Calculated properties

Calculations on the reaction O-H* + Hf(NMe2)4 → O-Hf(NMe2)3* + HNMe2 (Hf(NMe2)4 = tetrakis(dimethylamido)hafnium) at a full inhibitor layer of benzoic acid (bound by PhCOOH + OH* → C7H5O2* + H2O; 5.0 per nm²) on amorphous HfO2 with 6.7 OH per nm² (1.19 nm² cell, gas at 10 Pa) with transition-state theory on rev-vdW-DF2//r2SCAN+rVV10 (remark: not checked against measurements; from a constrained structure, not a true saddle; one patch of a glass that a learned potential made; the final products' energy is unknown; with estimated vibrations) yield a base-10 logarithm of the per-site net rate in s⁻¹ at 150 °C, assuming no competing reactions of -109.8, a base-10 logarithm of the per-site net rate in s⁻¹ at 250 °C, assuming no competing reactions of -89.8 and a base-10 logarithm of the per-site net rate in s⁻¹ at 350 °C, assuming no competing reactions of -76.2.